Calculated properties

SnSrLiGe (Cmcm) | DFT-r2SCAN | magnetic moment 0.00 μB per atom
BeLi₂GeO₄ (Pc) | DFT-r2SCAN | formation energy from the elements -2.37 eV atom⁻¹
AcTeSe (Immm) | r²SCAN+rVV10 | transparency bandwidth above the lowest plasmon energy 1.37 eV | hyperbolic bandwidth 1.83 eV | chroma 20 | lightness index L* 57 | a* (CIE 1976 L*a*b*) 18 | CIE b* 9
Bi₂Tl₃I₉ (P-3m1) | r²SCAN+rVV10 | magnetic moment 0.00 μB per atom
tetragonal double perovskite AuAgCs₂Cl₆ | DFT-r2SCAN | Raman shift of the strongest line above 50 cm⁻¹ 288 1/cm | Raman scattering efficiency of the strongest peak above 50 cm⁻¹ 478454 10⁻⁹ per cm and steradian | Raman efficiency summed over all non-longitudinal modes above 50 cm⁻¹ 707601 10⁻⁹ per cm and steradian | integrated intensity of the strongest Raman peak relative to the total above 50 cm⁻¹ (LO modes excluded) 68 % | highest Γ-point phonon frequency without LO–TO splitting 321 1/cm
Ba4BN3H2 (R-3m) | DD-r²SCANH with spin-orbit coupling | DD-r²SCANH direct–fundamental gap difference E_g,dir − E_g 0.00 eV
NaN3 (R-3m) | DFT-r2SCAN | electronic dielectric permittivity ε_el (r2SCAN meta-GGA) 2.29; vs observed: electronic permittivity 2.2
SrCo2GeSi (I4mm) | DFT-PBEsol | formation energy from the elements -0.53 eV atom⁻¹
Nb2Te (P4/mmm) | derived from a sum over the Fermi surface (r²SCAN on LDA's structure, without spin-orbit coupling) | mean plasma frequency ω_p,∥ parallel to the layers 4.60 eV
NpS₂ (Fm-3m) | DFT-r2SCAN | thermal pressure coefficient at 300 K (r2SCAN) 2.91 MPa/K
BaLaTi2S6 (P-6m2) | r²SCAN+rVV10 | V/N 21.2 A^3/atom
Pb₃Li (Pm-3m) | PBEsol with the coupling to phonons, with spin-orbit coupling | electronic specific heat coefficient γ including spin-orbit coupling 11.71 mJ/(mol K²)